First-principles data

DD-PBE0 on HSE06 geometries run on monoclinic HfO2 [P21/c], Mg on Hf's site next to Sn on Hf's site, charge -1, spin 1/2, about C1 symmetry, nucleus: O with 1 Hf at 2.17 Å, 1 Mg at 2.17 Å and 1 Sn at 2.21 Å, with the most spin (remark: this charge is never the stable one) finished: isotropic ¹⁷O hyperfine coupling a = -41.8 MHz, axial ¹⁷O hyperfine coupling b (A∥ = a + 2b) = -126 MHz, quadrupole coupling eQVzz/h of ¹⁷O = -14.4 MHz, net spin on the atom (in its Voronoi cell) = 0.860 electrons
PBEsol on HSE06 geometries run on alpha-Al2O3, (C_O–Zn_Al) defect complex, charge -1, spin 1, about C1 symmetry, nucleus: O with 3 Al at 1.82 to 1.93 Å and 1 Zn at 1.96 Å, 2.88 Å from the atom with the most spin finished: isotropic ¹⁷O hyperfine coupling a = -14.8 MHz, axial ¹⁷O hyperfine coupling b (A∥ = a + 2b) = -3.29 MHz, quadrupole coupling eQVzz/h of ¹⁷O = 2.15 MHz, net spin on the atom (in its Voronoi cell) = 0.044 electrons